* MnIrCoGe (#216): MACE-MPA-0 (machine-learned potential) shear modulus (VRH average) 47.40 GPa, Hill-averaged Young's modulus 132.7 GPa, C11 241.2 GPa, C12 210.3 GPa, C44 95.87 GPa, Hill-averaged Poisson ratio 0.400
* Cd4ZnS3Te2 (Cm): MACE-MPA-0 (machine-learned potential) shear modulus (VRH average) 15.80 GPa, Hill-averaged Young's modulus 42.45 GPa, Hill-averaged Poisson ratio 0.343, longitudinal acoustic velocity (polycrystalline average) 3.635 km s⁻¹, speed of sound (shear waves, polycrystal) 1.776 km s⁻¹, Debye temperature from elastic wave velocities 193.9 K